First-principles data

Al3P2As (P3m1) by DFT (PBEsol) -> mean electron mass 0.32 m_e
In (I4/mmm) by DFT (PBE) -> elastic constant C44 10.46 GPa; vs observed: C44 = 6.51 GPa (tetragonal, single crystal, 300 K, adiabatic)